Calculated properties

an O vacancy near the interface of GeO2 on Ge(001), 0.9 Å into the amorphous GeO2 from interface 2, at a site bonded to 2 Ge; HISS (remark: one site in one model; shallow levels aren't counted); most stable charge state over the full Ge bandgap 0.00 e